crystal & space group & case & functional & remark & result \\
\hline
IrNiKCl$_{6}$ & P312 & neutral chlorine vacancy, 27-atom simulation cell & DFT (LDA) & - & net spin moment of the cell 5 μB; largest spin moment on one atom 1.358 μB \\
Al$_{5}$Ga$_{2}$N$_{7}$ & Imm2 & nitrogen-site carbon (site 2 of 4), 7.14% C doping & DFT (r2SCAN) & - & net spin moment of the cell 1 μB; largest spin moment on one atom 0.469 μB \\
SbTe & P-3m1 & antimony-site palladium (site 2 of 3), 1 out of 24 & BEEF-vdW & doubtful & net spin moment of the cell 0.954 μB \\
P$_{2}$S$_{5}$ & C2/c & phosphorus-site germanium, 1 out of 8 & DFT (LDA) & - & net spin moment of the cell 0.993 μB; largest spin moment on one atom 0.512 μB \\